At the HISS level, CV2 [P-3m1] (+2.4% uniaxial strain along [11-20]) (remark: doubtful: the cells may differ in a second way, such as a distortion that only some of them made, so their differences needn't come from the stated change) shows a density of states within about 0.2 eV of the Fermi energy of 0.233 states/eV per atom, an average electron speed at the Fermi level of 5.650 10⁵ m/s, a strain energy of -9.719 meV atom⁻¹ and an applied uniaxial stress (σ > 0 for tension) of 1.594 GPa.
According to r²SCAN, Lu3N4Zr2 [P-3m1] has a density of states within about 0.2 eV of the Fermi energy of 0.368 states/eV per atom.